Computed values

amorphous InGaZnO4 (cooled at 3 K/ps), Ga atom (bonded to 4 O at 1.82 to 1.88 Å), defect-free, quenched sample 4 / DFT-r2SCAN (remark: such values missed their lab check; a learned potential made the glass) / ⁷¹Ga quadrupolar coupling constant C_Q -15.0 MHz / EFG asymmetry parameter η 0.73
amorphous TiAl, melt-quenched / DFT-PBEsol (remark: a learned potential made the glass) / mass density ρ 3.79 g/cm³ / volume change from the P4/mmm crystal with as many atoms (uncertain by 0.5 points or more) 4 %
monoclinic (P21/c) Hf0.5Zr0.5O2 with Nb on 6.25% of the cation sites and N on 3.12% of the anion sites, stress-free, one quasi-random Hf15Zr15Nb2O62N2 cell / r2SCAN+rVV10 (remark: not checked against measurements) / polycrystalline bulk modulus in the Hill approximation 195 GPa / modulus of rigidity (Hill average) 98 GPa
gas-phase dissociation IrCp(C2H4)(CO) → IrCp(CO) + C2H4 / ωB97M-V//ωB97X-D3(BJ) (remark: not checked against measurements; a ground state's spin is unsure) / energy required to break the bond at T = 0 K 2.59 eV
benzaldehyde adsorbed on α-cristobalite SiO2(101) with 2.4 OSiMe3 and 2.4 OH per nm², coverage 0.61 per nm², intact / HSE06-D3//r2SCAN+rVV10 (remark: not checked against measurements; distant slab atoms move, so it may depend on the cell's size; one of several forms of this termination; at best metastable, as a reacted form is lower in r2SCAN+rVV10) / E_ads (negative for stable adsorption) -0.81 eV
Hf(NMe2)4 adsorbed on AlN(0001), with NH2 on three in four of the top Al atoms and NH3 on the rest, coverage 1.00 per nm², intact / rev-vdW-DF2//r2SCAN+rVV10 (remark: not checked against measurements; the slab has an unscreened polarization field) / E_ads (negative for stable adsorption) -0.64 eV
monoclinic zirconium dioxide, C-on-O substitution neighboring a N-on-O substitution (C_O–N_O), charge +1, on the O site with 3 Zr at 2.05 to 2.16 Å / DFT-r2SCAN / Bader partial charge q on one zirconium atom lying 2.0 Å from the defect center 2.47 e / O Bader charge (mean of 2 atoms, 2.6 Å from defect centre) -1.33 e / Bader partial charge q on one zirconium atom lying 2.6 Å from the defect center 2.55 e / Bader partial charge q on one zirconium atom lying 2.7 Å from the defect center 2.62 e / Bader partial charge q on one oxygen atom lying 2.8 Å from the defect center -1.27 e / Bader partial charge q on one oxygen atom lying 2.9 Å from the defect center -1.36 e
Cl-loss channel forming CClI⁻ in DEA to gaseous CCl2I / CCSD(T)//ωB97X-D3(BJ) (remark: not checked against measurements) / thermochemical threshold at 0 K 0.97 eV
CrB-type yttrium monosilicide, (011) top surface, current along [100], single crystal with fully diffuse surfaces / r2SCAN + a Boltzmann size-effect model (remark: not checked against measurements; its bulk resistivity comes from a calculation that missed its lab check) / film resistivity ρ at t = 5 nm, T = 295 K 164 μΩ·cm / film resistivity ρ at t = 10 nm, T = 295 K 118 μΩ·cm / film resistivity ρ at t = 20 nm, T = 295 K 94.8 μΩ·cm
non-crystalline In–Ga–Zn oxide with [In]:[Ga]:[Zn] = 2:1:3, In atom (bonded to 6 O at 2.10 to 2.44 Å), defect-free, quenched sample 1 / HSE06 on r2SCAN geometries (remark: such values missed their lab check, which had only other elements; a learned potential made the glass) / C_Q(¹¹⁵In) 375 MHz
monoclinic (P21/c) HfO2 with In on 6.25% of the cation sites and Ta on 6.25% of the cation sites, stress-free, one quasi-random Hf28In2Ta2O64 cell / r2SCAN+rVV10 / mean strain-clamped static permittivity, electronic plus ionic 17.8 / lowest principal static κ at fixed strain 14.5 / intermediate principal low-frequency dielectric constant at constant strain, ionic plus electronic 18.7 / highest principal static relative permittivity at constant strain 20.2
the reaction AlH2(N(CH3)2)* → AlH2* + N(CH3)2* on Al-terminated Al3Ti(110) / optB88-vdW//rev-vdW-DF2 (remark: this method puts whole depositions too far uphill) / energy change of the surface reaction, each species adsorbed on its own 0.31 eV
electron-induced heterolytic cleavage SiHFI → SiHF⁺ + I⁻ in the gas phase / ωB97M-V//ωB97X-D3(BJ) (remark: not checked against measurements) / thermochemical threshold at 0 K 8.21 eV
polar orthorhombic (Pca21) Hf0.5Zr0.5O2 with Ga on 6.25% of the cation sites and compensating vacancies on 1.56% of the O sites, (001) film at -2% biaxial strain, one quasi-random Hf15Zr15Ga2O63 cell, uniform polarization reversal with the polar and spacer layers swapping roles / DFT-r2SCAN (remark: not checked against measurements) / ferroelectric switching barrier 49.6 meV per formula unit / energy of the switched state relative to the initial state, with the dopant sites unchanged 27.8 meV per formula unit / c-axis spontaneous polarization, half the polarization change on switching 49.9 μC/cm2
Mo-site Rh in free-standing 2H-MoSe2 single layer / r2SCAN+rVV10 (remark: such values missed their lab check) / ε(2+/+) − Ev -0.35 eV / Ec − ε(2+/+) 1.92 eV / CTL (+2/+1) w.r.t. vacuum -5.93 eV / ε(+/0) − Ev 0.48 eV / donor ionization energy (+/0) 1.09 eV / CTL (+1/0) w.r.t. vacuum -5.10 eV
F-loss channel forming CF⁻ in DEA to gaseous CF2 / r2SCAN-D4//ωB97X-D3(BJ) (remark: not checked against measurements) / thermochemical threshold at 0 K 4.58 eV